* Ag5PS4Cl2 [#38]: DFT (PBE) enthalpy of formation -0.31 eV per atom